O-site P (P_O) in Dy₂O₃ (dysprosium oxide) [Ia-3] was studied in r2SCAN, where its shortest P–O separation, defect charge +7 equals 1.53 Å and its P displacement from the ideal lattice site, charge state +7 equals 1.95 Å. Within DD-RSH-CAM, P on O's site in α-TeO2 [P41212] (remark: this charge state isn't settled) is found to have a shortest P–O separation, defect charge 0 of 1.50 Å and a P displacement from the ideal lattice site, charge state 0 of 1.79 Å.